DFT results

[RPBE//rev-vdW-DF2] the reaction Al(hfac)* → Al* + hfac* on Ir(111), hfac: hexafluoroacetylacetonate (remark: this method puts whole depositions too far uphill): ΔE of reaction with adsorbates at infinite separation = 1.58 eV
[HSE06-D3(BJ)//r2SCAN+rVV10 with a CCSD(T) cluster correction] Si(110):F (1 F per top Si), etch step (*Si)SiF3 → *SiF + SiF2(g) (SiF2 leaving; once the site has reacted with 2 F2), 1.25 nm² surface cell (remark: r2SCAN+rVV10 missed its lab check on desorption; may include the relief of strain in an etched pit): reaction energy ΔE with the products at infinite separation = 1.02 eV, desorption energy of the gas-phase product = 0.17 eV
[r2SCAN+rVV10//rev-vdW-DF2] surface reaction CH3C(CH2)C(CH2)(CH3)O(ads) + O(ads) → CH3C(CH)C(CH2)(CH3)O(ads) + OH(ads) on Ru(0001) (remark: not checked against measurements): ΔE of reaction with adsorbates at infinite separation = 0.36 eV
[rev-vdW-DF2] reaction Al(CH3CH(CH2)CH3)2(N(CH3)2)* → Al(CH3CH(CH2)CH3)(N(CH3)2)* + CH3CH(CH2)CH3* on Al-terminated Al3Ta(110) (remark: this method puts whole depositions too far uphill): ΔE of reaction with adsorbates at infinite separation = -0.09 eV
[RPBE//r2SCAN+rVV10] β-Si3N4(0001) with 6.0 × 10¹⁴ NH2/cm² and 6.0 × 10¹⁴ NH/cm², etch step (*N)2(*NH)Zr(NH2) + HF(g) → (*N)2(*NH)ZrF + NH3(g) (HF replacing NH2; Zr in place of the reacting Si atom; the site also has a dative bond to *NH), 1.50 nm² surface cell (remark: not checked against measurements): net energy change from isolated reactants to isolated products = -1.52 eV, energy of the adsorbed products relative to the separated reactants = -1.58 eV, desorption energy of the gas-phase product = 0.06 eV
[r2SCAN+rVV10//rev-vdW-DF2] the reaction Ti(CH3)* → Ti(CH2)* + H* on Al-terminated γ-TiAl(110) (remark: this method puts whole depositions too far uphill; the energy of spin polarization is rev-vdW-DF2's; the slab's lower magnetic state isn't used): ΔE of reaction with adsorbates at infinite separation = -0.27 eV
[optB88-vdW//rev-vdW-DF2] Ta(NH2)I2* → TaI2* + NH2* on the N-terminated ε-TaN(10-11) surface (remark: this method puts whole depositions too far uphill): ΔE of reaction with adsorbates at infinite separation = -0.33 eV
[r2SCAN+rVV10] H-containing amorphous SiOCN (11 at.% H, simulated as Si40O40N18C10H14), reaction Si-O + HF → Si-F + H-O of one molecule with one Si-O bond, 3-bond average, typical sites (remark: this method missed its lab check on reaction energies; the glass is a bond-switching model; at some sites the attacked bond doesn't fully break): energy of the product minus that of the free molecule plus the empty glass = 0.44 eV
[RPBE//r2SCAN+rVV10] Si0.5Ge0.5(100) (2×1) reconstruction with one H on each atom of the dimers, etch step (*Ge)GeH3 + H(g) → *Ge• + GeH4(g) (H• breaking the last Ge-Ge back bond; once the site has reacted with 2 H2), 1.22 nm² surface cell (remark: not checked against measurements; one random arrangement of the alloy): energy of reaction between the separated reactants and the separated products = -2.01 eV
[HSE06-D3(BJ)//r2SCAN+rVV10] model native oxide of Cu: Cu2O(100), bridging OH coverage 5.6 per nm², reaction [C2H5O]* + HfCl4 → Cl* + [C2H5O]HfCl3 at a full inhibitor layer of ethanol (bound by EtOH + OH* → C2H5O* + H2O; 5.6 per nm²), less one molecule per cell,, 1.43 nm² supercell (remark: not checked against measurements; other bonds change too): E(separated products) − E(separated reactants) = -0.58 eV
[r2SCAN+rVV10//rev-vdW-DF2] elementary step (CH3)3CNH2* + * → CH3C(CH2)(CH3)NH2* + H* on W(110) (remark: not checked against measurements): ΔE of reaction with adsorbates at infinite separation = -0.83 eV
[rev-vdW-DF2] CHCC* decomposition to CH* + C2* on an Ni-terminated δ-Ni2Si(100) slab with axes labelled so that b < a < c (remark: not checked against measurements): ΔE of reaction with adsorbates at infinite separation = 0.44 eV